Simulation summary

Ag2CuPt3 [P-3m1] was studied in r²SCAN, where its modulus of rigidity (G) equals 62 GPa and its Young's modulus equals 168 GPa. Ga replacing Ge in chalcopyrite BeGeAs2 was studied in derived from HSE06, and from a hydrogen-like model (on r2SCAN's band mass), and from the study of a defect (r2SCAN, against HSE06's band edges), where its ionized Ga impurity formation energy for EF at the top of the valence band equals 0.45 eV. Within r2SCAN+rVV10, Ca3TeSeS [P63mc] is found to have an atomic volume of 26.7 Å3/atom. Within r²SCAN, Pd5Te [P-62m] is found to have a modulus of rigidity (G) of 31 GPa and a Young's modulus of 89 GPa.